compound  space group  case  functional  remark  electron mobility along the c axis of a tetragonal, trigonal or hexagonal crystal [cm² V⁻¹ s⁻¹]
ZnAl2SnAs4  I-4  carriers: electrons  PBEsol, with HSE06's band energies  not converged  1400
Al$_3$AsP$_2$  I$\bar{4}$m2  carriers: electrons  PBEsol, with HSE06's band energies  not converged  550